First-principles data

## [SiO2(OH)2]2- + C6H6O = [SiO2(C6H5O)(OH)]2- + H2O (aqueous), ligand, in any protonation state: phenolate
PBE0-D3(BJ)/SMD//B3LYP-D4 with no outer waters results
remark: not checked against measurements, and ωB97M-V/SMD's mean absolute error on binding constants is 8.1 log units
logarithm of the equilibrium constant (log_10 K) at 25 °C: -1.2

## an isolated pair of neutral Si and Tc atoms, lowest electronic state found, relative to the separate atoms
scalar-relativistic MP2 results
remark: not checked against measurements
pair potential V(r) at r = 0.2 Å: 10936.7 eV
pair potential V(r) at r = 0.25 Å: 6697.7 eV
pair potential V(r) at r = 0.3 Å: 4382.8 eV
pair potential V(r) at r = 0.35 Å: 3039.9 eV
pair potential V(r) at r = 0.4 Å: 2186.8 eV
pair potential V(r) at r = 0.45 Å: 1570.0 eV

## Mo(NH2)I3* → Mo(NH)I3* + H* on the Mo/N-terminated β-Mo2N(001) surface
optB88-vdW//rev-vdW-DF2 results
remark: this method puts whole depositions too far uphill; the program warned about an electronic state; close to its periodic image, so may depend on the cell's size
ΔE_rxn (species adsorbed separately): 0.25 eV

## NH3* ⟶ NH2* + H* at the Al-terminated (110) facet of γ-phase TiAl
rev-vdW-DF2 results
remark: this method missed its lab check
barrier height from the adsorbed reactant to the transition state: 0.91 eV
ETS relative to the gas-phase reactant: 0.04 eV

## wurtzite-structure ZnO with 2.08% cation-site occupancy by hafnium and 2.08% charge-compensating metal-site vacancies, stress-free, Zn46HfO48 SQS supercell, one configuration
r2SCAN+rVV10 results
mean Zn charge state from Bader partitioning, positive for electron loss: 1.29 e
mean Hf charge state from Bader partitioning, positive for electron loss: 2.61 e
mean O charge state from Bader partitioning, positive for electron loss: -1.29 e

## an interstitial O2 molecule in amorphous In-Ga oxide (In:Ga = 1:2), mean over sites beside voids
DD-PBE0 results
remark: a learned potential made the glass; not checked against measurements, and a related check on crystals missed
charge-state transition level (-2/0) under the CBM: 1.23 eV
charge-state transition level (-1/0) under the CBM: 1.39 eV
charge-state transition level (-2/-1) under the CBM: 1.07 eV

## bixbyite Y2O3, point defect Cu_Y, charge-state-specific ground-state geometry
r2SCAN meta-GGA results
remark: not checked against measurements
relaxation volume in charge state -2 with the Fermi level at the valence band maximum: 4.9 Å^3
Ω_rel for q = -2 with EF at the conduction-band minimum: -3.8 Å^3
(dE_f/dε_∥)_min over orientations, (001) biaxial strain, tension positive, q = -2, EF = E_VBM: -66 meV/%
max. slope of formation energy vs. (001) biaxial tensile strain across orientational variants of the defect, q = -2, EF = VBM: -21 meV/%
minimum ∂E_form/∂ε over orientations, uniaxial tension along [110] with lateral relaxation, charge state -2, Fermi level at Ev: -44 meV/%
upper limit over orientations of the formation energy vs. tensile strain slope, uniaxial stress along [110], charge -2, Fermi energy at the valence band edge: 17 meV/%

## adsorbate-free W(110), C atom (in C10H10Hf; bonded to H and 2 C, and to 2 W of the surface; one of 2 alike) of reacted HfCp2Me2 (split into C10H10Hf (on W) and 2 × CH3 (on W)), coverage = 0.88/nm2
r2SCAN on r2SCAN+rVV10 geometries results
remark: other products may be lower
atoms-in-molecules (AIM) charge on C in the ground state: -0.36 e
final-state Bader charge of C, including the core-hole charge: -1.18 e
adsorbate Bader electron gain in the core-hole state (overstates charge transfer): 0.85

## fluorite-type NiSi2, point defect Sc_Ni
r2SCAN meta-GGA results
remark: not checked against measurements
defect relaxation volume: 22.3 Å^3
slope of the defect formation energy versus biaxial strain in the (001) plane (tensile positive): -138 meV/%
strain derivative of the defect formation energy under uniaxial tension along [100]: -41 meV/%

## a-Al2O3 slab with 7.2 surface OH per nm², tetrakis(dimethylamido)hafnium adsorbed on a full inhibitor layer of aniline (bound by aniline + OH* → C6H6N* + H2O; 4.5 per nm²), less one molecule per cell,, 1.11 nm² periodic slab model
rev-vdW-DF2//r2SCAN+rVV10 results
remark: not checked against measurements; one patch of a glass that a learned potential made; the slab has a lower form
molecular adsorption energy (negative if bound): -0.62 eV

## underdense amorphous InGaZnO4 of density 5.24 g/cm³, Zn atom (bonded to 3 O at 1.84 to 1.95 Å), quenched sample no. 5, free of defects
r2SCAN meta-GGA results
remark: such values missed their lab check; a learned potential made the glass
⁶⁷Zn quadrupolar coupling constant C_Q: 51.5 MHz
quadrupole asymmetry parameter η: 0.57

## α-GaN, V_N-Fe_Ga pair, charge +2, spin 2, about Cs symmetry, nucleus: Ga with 4 N at 1.93 to 1.96 Å, 3.21 Å from the atom with the most spin, mean of 2 alike
PBEsol on HSE06 geometries results
remark: the isotropic part lacks core polarization
⁶⁹Ga isotropic hyperfine coupling: 18.8 MHz
Ga-69 dipolar hyperfine constant A_dip (A∥ = A_iso + 2A_dip): 1.73 MHz

## clean wurtzite ZnO(10-10) surface, reaction ZnCl2(THF)* + THF(g) → ZnCl2(THF)2* at a top Zn atom (originally bonded to 3 O), in-plane supercell area: 1.34 nm2
RPBE//r2SCAN+rVV10 results
remark: not checked against measurements; a state may be metastable
reaction energy for uptake of the ligand: 0.22 eV

## L10 PdZn in P4/mmm, r2SCAN structure
LAK + Boltzmann transport with a constant mean free path results
remark: not checked against measurements
orbital magnetoresistance with the field perpendicular to the current (three-axis average, field × mean free path = 100 T nm): 0.69 %
orbital magnetoresistance with the field perpendicular to the current (three-axis average, field × mean free path = 1000 T nm): 20 %
longitudinal orbital magnetoresistance Δρ/ρ at Bℓ = 100 T nm, averaged over three axes: 0.12 %
longitudinal orbital magnetoresistance Δρ/ρ at Bℓ = 1000 T nm, averaged over three axes: 2.9 %

## Ta(CH3O)3N* → Ta(CH3O)2N* + CH3O* on the N-terminated ε-TaN(10-11) surface
rev-vdW-DF2 results
transition-state Ta–O bond length for the bond being broken: 2.79 Å
modulus of the imaginary harmonic frequency of the transition structure on a rigid slab: 89 cm⁻¹
net adsorbate charge at the transition state from Bader analysis: -0.93 e
ZPE correction to the forward barrier: -0.03 eV

## gas-phase dissociative ionization e⁻ + TaCpCl4 → TaCl4⁺ + Cp + 2 e⁻
PBE0-D3(BJ)//ωB97X-D3(BJ) results
remark: not checked against measurements
thermochemical threshold at 0 K: 10.03 eV

## HO2⁻-driven oxidation in aqueous medium of the Ge–Si bond in a cluster mimicking SiGe beneath a native oxide film (Ge(OSiH3)2(SiH3)-SiH3), 3 additional explicit water molecules, 1 M etchant, stepwise oxidation
LC-ωPBE-D3(BJ)/SMD//B3LYP-D4 results
remark: this method missed its lab check
ΔG of the reactant complex vs. separated reactants (25 °C): 18.8 kJ/mol
free energy of the Si–O bond-forming transition state TS1 relative to the isolated reactants at 25 °C: 25.0 kJ/mol
Gibbs energy at 25 °C of intermediate 1 (bond not yet cleaved) with respect to the infinitely separated reactants: 3.4 kJ/mol
G_rel of Int2 (bond cleaved without replacement, T = 25 °C, isolated reactants as zero): 2.3 kJ/mol
Gibbs energy of the third transition state relative to the separated reactants (Ge-O forms, O-O breaks and H transfer, 25 °C): 47.3 kJ/mol
ΔG of the product complex vs. separated reactants (25 °C): -453.4 kJ/mol

## 4H-SiC, point defect B_C, 4H polytype, quasicubic carbon site, -1 charge state, defect density 1 × 10²⁰ cm⁻³, relaxation time approximation at 300 K without phonon-electron scattering
PBEsol (partly with r2SCAN force constants) + T-matrix and Boltzmann transport results
remark: the same calculation in r2SCAN missed its lab check on dopants that give free carriers; the defect's scattering is probably a little low; the change in the bonds probably reaches beyond the atoms calculated
frequency at which the cumulative κL reaches 50% of its total: 4.5 THz
phonon mean free path at 50% cumulative thermal conductivity: 1000 nm

## BaF2(111), reaction Ba* + 2 F* + HI(g) → Ba vacancy + BaFI(g) + HF(g) at a top Ba atom (originally bonded to 7 F), in-plane supercell area: 1.48 nm2
HSE06-D3(BJ)//r2SCAN+rVV10 results
remark: r2SCAN+rVV10 missed its lab check on which materials etch
net reaction energy per atom removed: 5.33 eV

## hydroxylated (-111) surface of monoclinic HfO2 (2.3 terminal OH/nm², 2.3 bridging OH/nm², 2.3 H2O/nm²), surface Hf atom (bonded to 6 O, and to O of the adsorbate; 1.9 Å below the adsorbate-free surface's top heavy atom) beside reacted HCOOH (split into CHO2 (on Hf) and H (on O)), coverage = 0.76/nm2
HSE06 ΔSCF on r2SCAN+rVV10 geometries results
remark: its lab check passed, but had no case like this; other products may be lower; less sure for a transition metal in a compound
EB(Hf 4f7/2) − EB(substrate Hf 4f7/2): 0.26 eV

## TaSi2 in P6222, hexagonal
RPBE on rescaled r2SCAN geometries results
remark: not checked against measurements
bulk ballistic conductance per unit area along [10-10] at 300 K: 0.353 ×10¹⁵ S/m²

## gas-phase reaction Ru(cyclo[CHCHCHCHN])(EtCp) + SiH(NH2)3 → RuH(EtCp) + Si(NH2)3(cyclo[NCHCHCHCH]), second reactant: a molecular model of a hydride on nitride; surface modeled: silicon nitride
ωB97X-D3(BJ) results
remark: another of the model's groups binds in the highest saddle, which may lie too low
activation entropy at 298 K and 1 bar relative to the separated reactants on the singlet surface: -197.8 J/(mol K)
vibrational zero-point component of Δ‡H on the singlet PES referenced to the separated reactants: 6.4 kJ/mol

## gaseous TiH2Cl2, name: dichlorodihydridotitanium
ωB97X-D3(BJ) results
Ti Hirshfeld charge: 0.47 e
q_Hirshfeld per H atom: -0.11 e
q_Hirshfeld per Cl atom: -0.13 e

## clean Si(001)-(2×1) with a single subsurface Sb dopant atom just under the site, reaction SiH2Cl2(g) → SiHCl2* + H* (dissociative adsorption) at the two atoms of one dimer (bare Si and bare Si), 2.36 nm² simulation cell
RPBE//r2SCAN+rVV10 results
remark: not checked against measurements
E_ads before reaction (negative = bound): 0.17 eV
reaction energy from separated reactants to product: -1.42 eV

## outward diffusion of H at the Cu(100) surface, 1.7 H atoms/nm², from its most stable site 2.15 to 4.3 Å deep to that up to 2.15 Å deep, no tunneling
r2SCAN+rVV10 + harmonic transition-state theory on rescaled rev-vdW-DF2 geometries and vibrations results
log10 k (k in s⁻¹) at 200 °C: 7.7
log10 k (k in s⁻¹) at 300 °C: 8.6
log10 k (k in s⁻¹) at 400 °C: 9.3

## bare rutile-phase TiO2 (110) substrate, Cl atom (in Cl3Hf; bonded to Hf) of the adsorbed product of the step HfCl4 → HfCl3* + Cl*, coverage = 0.87/nm2
PBEsol ΔSCF on r2SCAN+rVV10 geometries results
remark: not checked against measurements; the product may have lower forms
chemical shift ΔEb of the chlorine 2p3/2 binding energy relative to chlorine bonded to hafnium in HfCl4 vapour: -1.83 eV

## symmetric [1-100] tilt GB on the (11-21) plane in hcp Zr
r2SCAN meta-GGA results
remark: not checked against measurements; r2SCAN puts another bulk phase lower
ideal work of separation: 3.42 J m-2

## amorphous phase of In-Ga-Zn-O with 2:1:2 cation stoichiometry, O atom (neighbours Zn at 1.98 Å (which has 4 O), Zn at 2.00 Å (4 O), In at 2.09 Å (5 O), Zn at 2.16 Å (5 O); 2.48 Å from the defect) at interstitial H (charge -1; as H on metal; nearest metals Zn at 1.5 Å, Zn at 1.9 Å, Zn at 2.3 Å, In at 2.7 Å and Zn at 3.3 Å)
HSE06 on r2SCAN geometries results
remark: such values missed their lab check; a learned potential made the glass; usually not the lowest form at this charge; includes a lasting rearrangement of the glass; the sign means little, as η is near 1
¹⁷O C_Q: 3.43 MHz
quadrupole asymmetry parameter η: 0.98

## diamond-cubic Ge in Fd-3m, cubic, point defect Y_Ge
r2SCAN with HSE06 band edges results
remark: an unsure finite-size correction; not converged with the cell's size; spin-orbit coupling matters here, and is left out; a charge may not be stable; less sure for a partly filled d or f shell; this method missed its lab check
charge-state transition level (-1/+1) referenced to the VBM: 0.05 eV
charge-state transition level (-1/+1) under the CBM: 0.71 eV

## metathesis reaction HfI4(g) + SiH3N(CH3)2(g) → Hf(N(CH3)2)I3(g) + SiH3I(g)
ωB97M-V//ωB97X-D3(BJ) results
remark: not checked against measurements
ΔHr(T = 298 K): 10.6 kJ/mol
molar Gibbs energy change on reaction at 100 °C and a pressure of 1 bar: 7.3 kJ/mol
molar Gibbs energy change on reaction at 200 °C and a pressure of 1 bar: 6.3 kJ/mol
molar Gibbs energy change on reaction at 300 °C and a pressure of 1 bar: 5.3 kJ/mol
molar Gibbs energy change on reaction at 400 °C and a pressure of 1 bar: 4.3 kJ/mol

## a 2-atom Mo cluster on monolayer 1T-PtSe2, lowest form found, unreacted with the surface
rev-vdW-DF2 results
remark: the same calculation in r2SCAN+rVV10 missed its lab check; rests on an intact structure that is metastable against reacting with the surface
energy released per atom when isolated adatoms aggregate into the cluster (positive if exothermic): 0.93 eV
adatom detachment energy (one atom, final state an isolated adatom): 1.86 eV
E_form per atom (vs. bulk metal): 3.51 eV
per-atom atomization energy of the supported cluster, to free atoms and the bare surface: 3.25 eV

## dissociation of aqueous C2H6NO2⁺ into H⁺ and C2H5NO2, ligand, in any protonation state: glycinate
ωB97M-V/SMD//B3LYP-D4 with 12 explicit outer waters plus a DLPNO-CCSD(T) correction found without them results
remark: the method's mean absolute error on like measurements is 1.0 log units; a structure keeps a stray imaginary mode
−log₁₀ Ka (T = 25 °C): 1.9